According to DFT (r2SCAN), Fe15Co12Cu2Ga3 (P4/mmm) has a B0 of 188 GPa.
According to r2SCAN+U, Cu1 O3 V1 (R3c) has a B0 of 139 GPa.
At the DFT (r2SCAN) level, Cd1 Mg2 S5 Zn2 (Pmm2) shows a B0 of 66 GPa.
According to DFT (r2SCAN), Ni3Pt8Cu (C2/m) has a B0 of 236 GPa.
According to r2SCAN+rVV10, HoErOsB6 (Pbam) has a B0 of 228 GPa.
At the r2SCAN+rVV10 level, Ni2 Sr1 Zn3 (P4/nmm) shows a B0 of 53 GPa.
According to DFT (r2SCAN), Mn1 Nb1 Si1 (Pnma) has a B0 of 185 GPa.
At the DFT (r2SCAN) level, Ag2 Mg1 Nd2 (P4/mbm) shows a B0 of 58 GPa.
According to DFT (r2SCAN), Ag1 Hf1 Pd2 (I4/mmm) has a B0 of 171 GPa.
According to DFT (r2SCAN), Ni2 Si1 Zr1 (P63/mmc) has a B0 of 187 GPa.
At the DFT (r2SCAN) level, Na2 O7 Ru2 (Ima2) shows a B0 of 130 GPa.
According to r2SCAN+rVV10, Ac1 O4 Ta1 (Pnma) has a B0 of 117 GPa.